Calculations on the (11-20) surface plane of chromium aluminum fluoride (CrAlF<sub>6</sub>) (R-3) (12.4 Å thick film) with DFT-LDA yield a magnetization M of 0.38 μB per atom.
With HSE, we obtain for neutral C<sub>B</sub> in MgB<sub>2</sub>C<sub>2</sub> (Pnnm) (supercell of 60 atoms) a calculated largest gap near E<sub>F</sub> of 1.061 eV, a calculated energy gap between occupied and unoccupied states of 0.054 eV and a max. atomic spin moment m<sub>s</sub> of 0.180 Bohr magnetons.
With BEEF-vdW, we obtain for indium iron selenide (In<sub>7</sub>FeSe<sub>8</sub>) (Pm) (middle dopant pair) (remark: doubtful: it includes the strain energy of another functional's geometry) a pair binding energy (negative = bound) of -0.065 eV.
With r²SCAN, we obtain for HfTi<sub>2</sub>SiC<sub>4</sub> (P3m1) a directional harmonic mean hole mass ⟨1/m<sub>h</sub>*⟩⁻¹ of 1.179 m_0.
Calculations on Nb<sub>W</sub> (site 1 of 3) in intermetallic W<sub>3</sub>Rh<sub>5</sub> (Amm2) (1/12 substitution) with r2SCAN+SOC (remark: doubtful: it includes the strain energy of another functional's geometry) yield a substitution energy E<sub>sub</sub> of -0.86 eV.
Calculations on the (101) surface plane of copper aluminum selenide (CuAlSe<sub>2</sub>) (P4<sub>2</sub>/m) (12.5 Å thick film) with r2SCAN+D3(BJ) yield a surface energy per unit area of 0.52 J/m2.
Calculations on the (010) Ag<sub>2</sub>GeTe<sub>3</sub> surface (Cmc2<sub>1</sub>) (11.4 Å thick film) with r2SCAN+D3(BJ)-ATM yield a calculated smallest direct gap of 0.668 eV.
With GGA-PBEsol, we obtain for neutral Va<sub>Sb</sub> (site 1 of 2) in In<sub>2</sub>AsSb (P1) (supercell of 32 atoms) (remark: doubtful) a net spin magnetization integrated over the cell of 0.493 Bohr magnetons and a max. atomic spin moment m<sub>s</sub> of 0.055 Bohr magnetons.
With r²SCAN, we obtain for Co substituting for Cu in NbCuAl2 (P4/mmm) (1 in 8) a substitution energy E<sub>sub</sub> of 0.28 eV.
Calculations on neutral Va<sub>Cs</sub> (11-fold site) in cesium antimonide (Cs<sub>2</sub>Sb) (Pnma) (supercell of 48 atoms) with TM yield a net spin magnetization integrated over the cell of 0.993 Bohr magnetons.
Calculations on the (001) surface plane of zirconium iridium phosphide (Zr<sub>2</sub>IrP) (P2<sub>1</sub>/m) (21.2 Å thick film) with DFT-LDA (remark: doubtful: it includes the strain energy of another functional's geometry) yield a surface energy per unit area of 2.19 J/m2.
Calculations on the (11-20) surface of Y2CF2 (P-3m1) (9.1 Å film) with HSE yield a calculated VBM–CBM gap of 1.57 eV.